Mn13Si3 (space group P4mm)
functional: PBEsol+DMFT at 600 K with a fixed double counting
magnetic ions' share of the states at the poorer edge of the gap by DMFT, taken as 0 if there is no gap or a wide band sets it: 0.00 %
mean lasting moment of the Mn atoms by DMFT: 2.18 μB

tetragonal AgIn₃Sb₂Te₂ (space group P4̄m2)
functional: r2SCAN
calculated band gap: 0.06 eV

corundum (Al₂O₃)
functional: r²SCAN+rVV10
bulk modulus: 260 GPa
measured: bulk modulus = 253 GPa (corundum, adiabatic)

orthorhombic Cu₂CoTeO₆ (space group I2₁2₁2₁)
functional: r²SCAN+U
bulk modulus: 166 GPa